Calculated properties

| Crystal | Space group | System | Functional | Remark | Result |
|---|---|---|---|---|---|
| CHCHCHCHCCHCH* + O* → CHCHCCHCHCHC* + OH* step on the (100) surface of Rh | - | - | optB88-vdW//rev-vdW-DF2 | the same calculation in rev-vdW-DF2 missed its lab check | activation energy relative to the separately adsorbed reactants 0.88 eV |
| Ti2AlC | P63/mmc | MAX-phase structure, in shear on (0001) along [1-100], other stresses relaxed | DFT-r2SCAN | - | length of the most stretched Ti–Al bond at 0% shear strain 2.885 Å; length of the most stretched Ti–Al bond at 1.4% shear strain 2.912 Å; length of the most stretched Ti–Al bond at 3.5% shear strain 2.960 Å; length of the most stretched Ti–Al bond at 7% shear strain 3.063 Å; length of the most stretched Ti–Al bond at 8.8% shear strain 3.130 Å; length of the most stretched Ti–Al bond at 10.5% shear strain 3.209 Å |
| amorphous-phase Ga₂O₃ | - | O atom (bonded to 3 Ga; 2.94 Å from the defect) at an O vacancy (charge +2; the missing O was bonded to 3 Ga; nearest metals Ga at 1.8 Å, Ga at 2.1 Å, Ga at 2.4 Å, Ga at 2.8 Å and Ga at 3.3 Å) | HSE06 on r²SCAN geometries | such values missed their lab check; a learned potential made the glass; the structure isn't a minimum in HSE06; includes a lasting rearrangement of the glass; the sign means little, as η is near 1 | electric quadrupole coupling constant C_Q of the O-17 nucleus 4.78 MHz |
| Si,C-codoped wurtzite AlN with 2.08% of the cation sites occupied by Si and 2.08% of the anion sites by C | - | stress-free, one quasi-random Al47SiCN47 cell, lowest unconstrained path found for polarization reversal in 48 formula units | HSE06 on r²SCAN+rVV10 geometries | not checked against measurements | activation barrier for ferroelectric switching 87.2 meV per formula unit |
| C-type Y₂O₃ | - | Hf–H defect pair (Hf_Y–Hᵢ), charge +1, spin 1/2, on the Y site with 6 O at a mean 2.28 Å, about C1 symmetry, nucleus: O with 4 Y at 2.26 to 2.33 Å and 1 H at 2.48 Å, 2.48 Å from the atom with the most spin | DD-PBE0 on HSE06 geometries | this charge is never the stable one | ¹⁷O hyperfine coupling (A_xx + A_yy + A_zz)/3 -14.2 MHz; anisotropic part b of the ¹⁷O hyperfine interaction (A∥ = a_iso + 2b) -9.39 MHz; ¹⁷O quadrupolar coupling constant C_Q -1.12 MHz; atomic spin population (Voronoi partitioning) 0.053 electrons |
| mixed Br/F-terminated Si(100)-(2×1), made from the one-Br-per-dimer-atom surface by replacing 5.1 Br per nm² with F | - | 1.18 nm² cell | HSE06//r²SCAN+rVV10 | r2SCAN+rVV10 missed its lab check on level shifts | ΔV_vac relative to the unmodified surface, referenced to the bulk-like potential in the slab interior 0.54 eV |
| adsorbed CN on Al-terminated Ni₂Al₃(101̄1) | - | - | rev-vdW-DF2 | this method missed its lab check | energy of formation from CH₄(g), NH₃(g) and H₂(g) 1.66 eV |
| pristine Al(111) surface | - | reaction NH3 → NH2* + H* (dissociative adsorption), 1.10 nm² cell | r²SCAN+rVV10 | - | difference in zero-point energy between the transition state and the adsorbed state -0.26 eV; zero-point energy correction to the transition-state energy relative to the separated reactants -0.16 eV; ZPE correction to the adsorption energy of the unreacted adsorbed state 0.10 eV; ZPE correction to the reaction energy, separated reactants → product -0.13 eV |
| hydroxylated monoclinic ZrO₂ (1̄11) facet with 4.5 μ-OH groups per nm² | - | Si atom (bonded to 3 H and Si) of intact adsorbed Si2H6, coverage 0.75 per nm² | HSE06 ΔSCF on r²SCAN+rVV10 geometries | its lab check passed, but had no case like this; a bond of the surface opens | Si 2p3/2 binding energy (referenced to the vacuum level of the adsorbate-free surface, calibrated to one measured line) 104.26 eV |
| β-Si3N4 | P63/m | B on Si's site next to C on Si's site, net spin 0 μB at charge -1 and 1 μB at charge -2 | DD-r²SCAN | the pair isn't bound at some charges | generalised configuration coordinate offset ΔQ between the -1 and -2 charge states 3.33 amu^½ Å; largest single-atom relaxation between charge states -1 and -2 0.47 Å |
| ZnTe | F-43m | Al on Zn's site next to a vacancy of Te, charge +1, Cs symmetry, local vibrational mode: the highest of 4 | RPBE at r²SCAN's lattice | the structure may be metastable in r2SCAN | harmonic frequency calculated in the 64-atom host supercell with one k-point 264 cm⁻¹ |
| ZnO | - | Ag–Li defect pair (Ag_Zn–Liᵢ), charge +1, spin 1/2, about Cs symmetry, nucleus: Zn with 4 O at 1.94 to 2.03 Å, 2.79 Å from the atom with the most spin | DFT-HSE06 | - | ⁶⁷Zn electric quadrupole coupling e²qQ/h 11.5 MHz; quadrupolar asymmetry parameter η_Q 0.72; atomic spin population (Voronoi partitioning) 0.008 electrons; net s-electron spin within the atom's projector augmented-wave sphere -0.003 electrons; spin-up minus spin-down p occupation in the atom's PAW sphere -0.002 electrons; d-projected spin magnetization within the atom's PAW sphere 0.011 electrons |
| hydroxylated α-cristobalite SiO₂(101) (single silanols, 4.9 OH/nm²) | - | band of the symmetric Si-C stretch of CH3 bonded to Si (mixed with the symmetric Si-O stretch of O bonded to two Si; motion of the slab's own bonds; one mode per cell) at the reacting site after the step O-H* + SiMe3Cl → O-SiMe2Cl* + CH4, 1.6 nm² cell | DFT-PBEsol | the product may have lower forms | avg. bond length (stretching bonds) 1.846 Å |
| reaction Ru(EtCp)(dmpd)* → Ru(CH3C(CH)CHC(CH2)CH3)(EtCp)* + H* on Ru(0001) precovered with 7.5 CO per nm² | - | 1.59 nm² cell, dmpd: 2,4-dimethylpentadienyl | harmonic transition-state theory on r²SCAN+rVV10//rev-vdW-DF2 | the same calculation in rev-vdW-DF2 missed its lab check on clean surfaces' barriers; may be too fast, as any rise to the separated fragments isn't counted | log10(k_f/s⁻¹) at 200 °C 8.6; log10(k_f/s⁻¹) at 300 °C 9.4; log10(k_f/s⁻¹) at 400 °C 10.0 |
| zinc blende ZnS with Mg on 50% of the cation sites | - | stress-free, one quasi-random Zn24Mg24S48 cell | r²SCAN+rVV10 | not checked against measurements | unit-cell parameter a 5.508 Å |
| V_N near the Si₃N₄/Al₀.₂₅Ga₀.₇₅N interface on the polar faces of Al₀.₂₅Ga₀.₇₅N | - | 3.9 Å into the Al0.25Ga0.75N from interface 1, the metal face, (0001), of Al0.25Ga0.75N against Si3N4, at a site bonded to 4 Ga | DFT-r2SCAN | one site in one model; the same calculation in HSE06 missed its lab check | disproportionation energy U_eff for 2 D^q → D^(q+1) + D^(q−1), q = +2 -0.03 eV; disproportionation energy U_eff for 2 D^q → D^(q+1) + D^(q−1), q = +1 2.29 eV; disproportionation energy U_eff for 2 D^q → D^(q+1) + D^(q−1), q = 0 0.34 eV |